Calculated properties

## O solute atom at the [001] symmetric tilt Σ5 (210) grain boundary in face-centred cubic Al, most stable interstitial site, one solute atom per 0.89 nm²
DFT (r2SCAN) results
remark: this method missed its lab check
segregation energy from an interstitial site in bulk Al (negative if bound): -0.23 eV